Compound & Symmetry & Case & Functional & Remark & Result \\
\hline
GeBiSbTe4 & - & 2D sheet, in-plane εxx = εyy = +2.4% & HSE06 & - & calculated smallest direct gap 0.656 eV; energy relative to the unstrained cell 8.046 meV/atom; mean in-plane stress, positive in tension 2.352 N/m \\
monoclinic C12H12O4 & C2/m & at a pressure of 4.5 GPa & rVV10 & doubtful & hole mass (harmonic mean over directions) 1.350 m_e \\